First-principles data

## PtSi (Pnma), jump of one host Si atom into a neighboring Si vacancy, 2.86 Å jump with fractional vector -0.36, -0.5, -0.17
PBEsol + a wind-force scattering model results
remark: the same calculation in r2SCAN missed its lab check; the crystal distorts easily, so it may depend on the cell; its sign is often wrong in transition metals
electromigration wind-force coefficient K, Z*_wind × ρ, with j parallel to the jump vector (negative = force in the direction of electron flow): -65 μΩ·cm
electron-wind coefficient K = Z*_wind ρ for current along a (negative for a push along the electron flow): -39 μΩ·cm
electron-wind coefficient K = Z*_wind ρ for current along b (negative for a push along the electron flow): -103 μΩ·cm

## zirconium incorporated at one Si lattice site 2.5 Å beneath the Si-terminated (112) surface of MoSi2 (tetragonal)
r2SCAN+rVV10 on rescaled rev-vdW-DF2 geometries results
remark: the same calculation in rev-vdW-DF2 missed its lab check on pure metals
reaction energy ΔE for host + Zr(s) → Zr-substituted host + Si(s): 1.13 eV
energy change on moving the impurity to this site from an equivalent site 4.4 Å below the surface: -0.24 eV

## solid Ca(C14H23)2(thf) (C14H23 has SMILES CC(C)c1cc(C(C)C)c(C(C)C)[cH-]1), molecular crystal, space group C2/c, 2 formula units per primitive cell, hypothetical packing copied from the Sr analogue
r2SCAN-D4//rev-vdW-DF2 results
remark: the same calculation in rev-vdW-DF2 missed its lab check on differences between like compounds
ΔE_sub (static, no vibrations): 152.5 kJ/mol
ΔH_subl at 298 K (est., static energy less 2RT): 147.6 kJ/mol
D4 contribution to ΔE_sub (static): 102.6 kJ/mol

## clean Ru(0001) surface, N atom (in C8H20N2Si; bonded to H, C and Si, and to Ru of the surface) of reacted SiH2(NHtBu)2 (split into C8H21N2Si (on Ru) and H (on Ru)), coverage 0.63 per nm²
r2SCAN ΔSCF on r2SCAN+rVV10 geometries results
remark: not checked against measurements; other products may be lower
core-level N 1s binding-energy shift (relative to N bonded to H, C and Si in gaseous SiH2(NHtBu)2, after adding the adsorbate-free surface's work function): -0.05 eV
initial-state part of the N 1s shift (relative to N bonded to H, C and Si in gaseous SiH2(NHtBu)2, after adding the adsorbate-free surface's work function): 2.64 eV
final-state (screening) part of the N 1s shift (relative to N bonded to H, C and Si in gaseous SiH2(NHtBu)2, after adding the adsorbate-free surface's work function): -2.69 eV

## non-crystalline Hf2Si2O5N2, reaction Si-N + NH3 → Si-NH2 + H-N of one molecule with one Si-N bond, at one 1.7 Å bond picked as typical, with the attacked Si bonded to 2 O and 2 N, and the leaving N to 3 Si at angles of 122° and 123° to the bond
PBE0-D3(BJ) on r2SCAN+rVV10 geometries results
remark: barely checked against measurements; a learned potential made the glass; probably about 0.2 eV too low, to judge by coupled cluster on molecules; the search is unsure in glasses with a metal; the attacked bond doesn't fully break; a higher saddle may lie on the way
TS energy (relative to the isolated molecule and bare glass): 1.98 eV

## monoclinic HfO2, Va_O–Nb_Hf complex, on the O site with 3 Hf neighbours at a mean 2.08 Å, net spin 0 μB at charge +3 and 1 μB at charge +2
HISS results
remark: the pair isn't bound at some charges; such barriers missed their lab check, and real ones can be far lower
nonradiative electron capture barrier in the Marcus approximation, charge state +3 before capture: 0.75 eV

## protonolysis reaction SiH3N(CH3)2(g) + HI(g) → SiH3I(g) + HN(CH3)2(g)
ωB97X-D3(BJ) results
TS entropy at 298 K and 1 bar relative to separated reactants (singlet pathway, step 2 of 2): -157.8 J/(mol K)
zero-point part of the activation enthalpy with respect to the separated reactants in step 2 of the 2-step singlet mechanism: 25.0 kJ/mol

## an O vacancy holding one H in amorphous In-Ga-Zn oxide (In:Ga:Zn = 10:1:1), mean over 5 sites with 3 In around the site
hybrid DFT (HSE06) results
remark: a learned potential made the glass; not checked against measurements; the RPA puts such levels lower in energy; leaves out sites that trap nothing; some of its traps are shallow in r2SCAN, and may ionise in a larger cell
(+1/-1) charge transition level below the CBM: -1.11 eV
E_CBM − ε(+1/-1), with any energy-lowering hop made in each charge state: -1.32 eV

## diamond(111), with one H on each top C atom, band of the C-H stretch of CH bonded to three C (mixed with the motion of the slab's own bonds; 16 modes per cell), 0.9 nm² cell
r2SCAN+rVV10 results
harmonic freq. (intensity-weighted avg.): 2949 1/cm
Morse-estimated fundamental ν01: 2813 1/cm
harmonic wavenumber after deuteration (H → D): 2168 1/cm

## reaction YI3(g) + e⁻ → YI2⁺(g) + I(g) + 2e⁻
B2GP-PLYP-D3(BJ)//ωB97X-D3(BJ) results
remark: not checked against measurements
thermodynamic threshold energy at 0 K: 10.29 eV

## gas-phase ligand exchange MoO2(acac)2 + AlH3 → MoH(O)2(acac) + AlH2(acac), acac: acetylacetonate
transition-state theory with Eckart tunneling on PBE0-D3(BJ)//ωB97X-D3(BJ) results
remark: not checked against measurements; in ωB97M-V at 300 °C it's limited by collisions, so only an upper bound; overstated, as the saddle lies below the reactants; a second search found a slower path, over a saddle
log10 of the bimolecular rate constant in cm³/(molecule·s) at 100 °C (high-pressure limit): -9.4
log10 of the bimolecular rate constant in cm³/(molecule·s) at 200 °C (high-pressure limit): -9.3
log10 of the bimolecular rate constant in cm³/(molecule·s) at 300 °C (high-pressure limit): -9.4
log10 of the bimolecular rate constant in cm³/(molecule·s) at 400 °C (high-pressure limit): -9.8

## beta-Si3N4 (No. 176), Va_N–Ti_Si complex, charge -3, spin 1, on the N site with 3 Si at a mean 1.74 Å, about Cs symmetry, nucleus: Si with 4 N at 1.65 to 1.76 Å, 3.31 Å from the atom with the most spin, mean of 2 alike
hybrid DFT (HSE06) results
remark: the ground state is unsure; the isotropic part lacks core polarization
A_iso(²⁹Si): -22.8 MHz
²⁹Si dipolar hyperfine coupling T (A∥ = a_iso + 2T): -1.03 MHz

## one N atom replacing one O atom in a-InGaZnO4 at a reduced density of 5.53 g/cm³, at an O site originally bonded to Ga at 1.86 Å, Zn at 1.94 Å, In at 2.32 Å, In at 2.40 Å
hybrid DFT (HSE06) results
remark: a learned potential made the glass; not checked against measurements, and a related check on crystals missed; a single hole may be bound too weakly; one site in one model
U_eff: -0.05 eV

## AlN, point defect Pt_Al, charge -3, atom: Al with 4 N at 1.88 to 1.99 Å and 1 Pt at 2.45 Å, 2.4 Å from the defect
r2SCAN ΔSCF results
remark: such values missed their lab check, which had only other elements
Al 2p XPS chemical shift relative to the defect-free host: -1.77 eV
initial-state component of the aluminum 2p XPS chemical shift, referenced to the defect-free host: -1.58 eV
screening contribution to the Al 2p binding-energy shift with respect to the pristine crystal: -0.19 eV

## amorphous ternary oxide containing indium and gallium in a mole ratio of 1 to 2, O atom (bonded to 3 Ga; 2.44 Å from the defect) at an O vacancy holding two H (charge +2; as one H on metal and a hydroxyl; the missing O was bonded to 4 Ga; nearest metals Ga at 1.8 Å, Ga at 2.0 Å, Ga at 2.2 Å, Ga at 2.2 Å and Ga at 3.3 Å)
HSE06 on r2SCAN geometries results
remark: such values missed their lab check; a learned potential made the glass
C_Q (e²qQ/h) of ¹⁷O: 5.59 MHz

## clean Pt(111) surface, one impact of a neutral 14.3 eV Xe atom, incident at 45° from the normal, on a line that passes 1.71 Å from Pt at the top and 0.47 Å from Pt at the top, slab at 0 K, depths below the host's highest atom, negative above it
r2SCAN molecular dynamics results
remark: one trajectory, not a mean
ΔPE at 245.1 fs: 3.66 eV
ΔPE at 290 fs: 3.00 eV